* rhombohedral GaAlN₂ (R-3m, rhombohedral), +0.8% strain applied along the [11-20] axis: r²SCAN c 14.31 Å, ρ 5.839 g/cc, nearest-neighbor distance averaged over all atoms 2.044 Å, minimum first-shell distance around N 2.029 Å, maximum distance from N to its first-shell neighbors 2.106 Å, avg. transverse strain ε_T -0.147 %
* rhombohedral Zr₂Pt₃In₂ (R-3m, rhombohedral): SevenNet-l3i5 (machine-learned potential) C44 10.72 GPa, VRH Poisson's ratio 0.416, isotropic aggregate V_P 3.595 km/s, polycrystalline shear wave velocity 1.365 km/s, θ_D^el 168.3 K
* tetragonal Sc₃Ni₂Hg (P4/mmm, tetragonal): SevenNet-l3i5 (machine-learned potential) mean atomic volume 18.0 Å3/atom
* trigonal SnCSi (P-3m1, trigonal): MACE-MPA-0 (machine-learned potential) (remark: without LO-TO splitting) highest optical phonon frequency at Γ 609 cm-1
* orthorhombic AgCuAl₂ (Cmme, orthorhombic), at the lattice parameters of IrCuAl₂: r2SCAN+SOC density of states N(E) averaged over approximately E_F ± 0.2 eV 0.293 states/eV per atom
* cubic Ba₂AlNbO₆ (Fm-3m, cubic), +3% strain applied along the [111] axis: r²SCAN elastic strain energy 11.06 meV atom⁻¹, axial stress under uniaxial loading (tensile positive) 9.182 GPa
* monoclinic Cd₂Zn₄S₂TeSe₃ (C2, monoclinic), at the lattice parameters of Mg₂Zn₄S₂TeSe₃: r²SCAN static k value 9.4
* TaNbCo (Fmmm): SevenNet-l3i5 (machine-learned potential) formation energy per atom -0.23 eV atom⁻¹
* tetragonal RuAuZn₂ (P4/mmm, tetragonal): PBEsol room-temperature resistivity 6.2 uOhm cm
* B6AsP3Sb2 (P1): r²SCAN (remark: without LO-TO splitting) highest optical phonon frequency at Γ 774 cm-1
* orthorhombic LiTlBr₂ (Cmcm, orthorhombic): r²SCAN lattice constant a 4.277 Å, cell parameter along the b axis 14.88 Å, c 7.535 Å, ρ 5.142 g/cc, nearest-neighbor distance averaged over all atoms 2.732 Å
* orthorhombic Ga₃AlNAs₃ (Pmm2, orthorhombic): MVS density of states N(E) averaged over approximately E_F ± 0.2 eV 0.011 states/eV per atom